{"compound": "SrPbTi2O6", "space_group": "Amm2", "system": "-3% biaxial strain in the (001) plane", "method": "GGA-PBEsol", "remark": "doubtful", "directional harmonic mean hole mass ⟨1/m_h*⟩⁻¹ [m_0]": 1.365}
{"compound": "Hf2S", "space_group": "P63/mmc", "method": "GGA-PBE", "remark": "without LO-TO splitting", "highest Γ-point phonon frequency [cm⁻¹]": 312}
{"compound": "HfO2", "space_group": "P42/nmc", "method": "GLLB-SC", "electron effective mass [m_0]": 0.97}
{"compound": "Mo4Te7S", "space_group": "Cm", "method": "HSE06@PBE", "computed direct band gap [eV]": 1.171}
{"compound": "WMoN2", "space_group": "P3m1", "method": "PET-MAD-S 1.6 (machine-learned potential)", "B_0 [GPa]": 295}
{"compound": "TiMoN2", "space_group": "P-3m1", "method": "LDA", "near-Fermi-level density of states (DOS, window half-width ≈ 0.2 eV) [states/eV per atom]": 0.271}
{"compound": "Ga2AlSb3", "space_group": "Imm2", "method": "HSE", "computed direct band gap [eV]": 1.300}
{"compound": "Mg3Zn2S3Se2", "space_group": "R3m", "method": "SevenNet-l3i5 (machine-learned potential)", "ΔH_f [eV/atom]": -1.1}
{"compound": "cubic SrTiO3", "method": "r2SCAN0", "computed direct band gap [eV]": 4.797, "expt.": "smallest direct gap = 3.75 eV (cubic perovskite)"}
{"compound": "InGa3N4", "space_group": "Cm", "system": "-3% biaxial strain in the (100) plane", "method": "GGA-PBEsol", "mean atomic volume [Å³/atom]": 12}
{"compound": "Cd3MgZn2O6", "space_group": "P31m", "method": "r²SCAN", "lowest optical-branch frequency at the BZ center (negative for an imaginary mode) [cm⁻¹]": 71.74}
{"compound": "Ag5CuGe2", "space_group": "Pmm2", "system": "on the lattice of Ag5CuSn2", "method": "GGA-PBEsol", "near-Fermi-level density of states (DOS, window half-width ≈ 0.2 eV) [states/eV per atom]": 0.281}
{"compound": "RhCuAl2", "space_group": "P4/mmm", "system": "(001) plane strained biaxially by -1%", "method": "GGA-PBEsol", "lattice parameter a [Å]": 2.942, "cell length c [Å]": 6.041, "calculated density [g/cm3]": 7.001, "average nearest-neighbor distance ⟨d_NN⟩ [Å]": 2.570, "min. Al–1NN distance [Å]": 2.569, "d_max from Al to its first coordination shell [Å]": 2.572}
{"compound": "CrMoN2", "space_group": "P-6m2", "method": "GGA-PBE", "remark": "not the ground state", "net magnetization [μB per atom]": 0.3}
{"compound": "InGaN2", "space_group": "P3m1", "system": "(11-20) plane strained biaxially by -3%", "method": "PET-OMAD-S (machine-learned potential)", "mean atomic volume [Å³/atom]": 13}
{"compound": "SrFe2P4O14", "space_group": "P-1", "system": "(001) plane strained biaxially by +3%", "method": "GGA-PBEsol", "remark": "not the ground state; doubtful", "strain energy E_s [meV per atom]": 9.320}
{"compound": "TiPtSi", "space_group": "F-43m", "system": "-0.5% uniaxial strain along [001]", "method": "CHGNet 0.3.0 (machine-learned potential)", "mean atomic volume [Å³/atom]": 17}
{"compound": "Y2ScAlO6", "space_group": "R-3", "method": "MACE-MPA-0 (machine-learned potential)", "Hill-averaged shear modulus G_H [GPa]": 75.00, "E_VRH [GPa]": 191.5, "elastic tensor component C11 [GPa]": 312.9, "elastic tensor component C12 [GPa]": 131.9, "elastic tensor component C13 [GPa]": 49.55, "elastic tensor component C33 [GPa]": 235.5}
{"compound": "Ti2RuCu", "space_group": "P4/mmm", "method": "vdW-DF-C09", "remark": "doubtful: it includes the strain energy of another functional's geometry", "ΔH_f [eV/atom]": -0.4}
{"compound": "La2FeSiO6", "space_group": "P-1", "method": "PBE+U", "mean atomic volume [Å³/atom]": 12}
{"compound": "CdSn5Se6", "space_group": "Cmm2", "system": "under uniaxial strain of +0.5% in the [010] direction", "method": "rVV10", "d_max from Cd to its first coordination shell [Å]": 2.734, "average lateral strain [%]": -0.197}
{"compound": "Mn3Cu7Sb3", "space_group": "P6_3/m", "method": "GGA-PBE", "ΔH_f [eV/atom]": 0.1}
{"compound": "MgCaCl2Br2", "space_group": "Cm", "method": "PET-OMat-S+D3(BJ) (machine-learned potential)", "remark": "without LO-TO splitting", "highest Γ-point phonon frequency [cm⁻¹]": 286}
{"compound": "PbBrI", "space_group": "P3m1", "system": "(0001) plane strained biaxially by +1.6%, remaining dimensions unchanged", "method": "LDA", "strain energy E_s [meV per atom]": 3.090, "⟨σ_∥⟩ (tension positive) [GPa]": 0.848}
{"compound": "ScInN2", "space_group": "P-3m1", "system": "under uniaxial strain of -2.4% in the [0001] direction", "method": "revTPSS", "computed direct band gap [eV]": 1.290}
{"compound": "AuCrF4", "space_group": "P2_1/m", "method": "PBE+U", "largest on-site spin moment [μ_B]": 3.000}
{"compound": "MgAl2Se4", "system": "isolated sheet", "method": "GGA-PBE", "EA [eV]": 3.3}
{"compound": "VMnAs", "space_group": "P4/nmm", "system": "(100) plane strained biaxially by +2.25%", "method": "PET-OMat-S (machine-learned potential)", "strain energy E_s [meV per atom]": 6.275, "⟨σ_∥⟩ (tension positive) [GPa]": 3.140}
{"compound": "GeSSe", "system": "isolated sheet", "method": "GGA-PBEsol", "remark": "doubtful", "E_vac − E_VBM [eV]": 5.9}
{"compound": "Ta2V3CN4", "space_group": "Amm2", "method": "GGA-PBEsol", "near-Fermi-level density of states (DOS, window half-width ≈ 0.2 eV) [states/eV per atom]": 0.402}
{"compound": "Ti4CN3", "space_group": "Cmmm", "system": "under uniaxial strain of -0.8% in the [001] direction", "method": "GGA-PBE", "near-Fermi-level density of states (DOS, window half-width ≈ 0.2 eV) [states/eV per atom]": 0.374, "strain energy E_s [meV per atom]": 0.932, "axial stress under uniaxial loading (tensile positive) [GPa]": -3.663}
{"compound": "Li4ReO4", "space_group": "I4/m", "method": "CHGNet 0.3.0 (machine-learned potential)", "remark": "doubtful: it relaxed to a cell whose proportions differ from the given one's by over 8%", "lowest optical-branch frequency at the BZ center (negative for an imaginary mode) [cm⁻¹]": -29.40}